Al8Co4La3Ca in No. 63 by DFT (r2SCAN) -> density 4.99 g/cm3, energy relative to competing phases 84 meV per atom, cohesion energy 4.25 eV per atom, N(E_F) 0.45 per eV per atom